Computed values

crystal, space group, method, volume [Å³/atom]
CdHg4Se3Te2, Cm, Stillinger-Weber (force field), 30.3